DFT results

At the r2SCAN+rVV10 level, the reaction [C5H7O2]* + MoF6 → F* + [C5H7O2]MoF5* at a full inhibitor layer of acetylacetone (enol) (bound by Hacac → C5H7O2* + H*; 0.7 per nm²) on amorphous SiO2 with 4.1 OH per nm² (1.45 nm² cell) (remark: an unconfirmed saddle; one patch of a glass that a learned potential made; the slab has a lower form) shows a Bader atomic charge of the Si atom taking part in the reaction, at the transition state of 3.37 e, a Bader atomic charge of the O atom taking part in the reaction, at the transition state of -1.16 e, a Bader atomic charge of the Mo atom taking part in the reaction, at the transition state of 3.14 e and a Bader atomic charge of the F atom taking part in the reaction, at the transition state of -0.82 e.

At the r2SCAN+rVV10 level, the reaction [C4H11N]* + HfCl4 → [C4H11N]·HfCl4 at a full inhibitor layer of butylamine (bound by BuNH2 → C4H11N*; 1.7 per nm²), less one molecule per cell, on amorphous Si<sub>3</sub>N<sub>4</sub> surface with 4.3 NH<sub>2</sub> nm⁻² and 4.3 NH nm⁻² (lateral cell area: 1.16 nm²) (remark: one patch of a glass that a learned potential made; the reference layer relaxed to a lower form; the slab has a lower form) shows a Bader atomic charge of the Si atom taking part in the reaction, at the transition state of 3.08 e, a Bader atomic charge of the N atom taking part in the reaction, at the transition state of -1.29 e and a Bader atomic charge of the Hf atom taking part in the reaction, at the transition state of 2.48 e.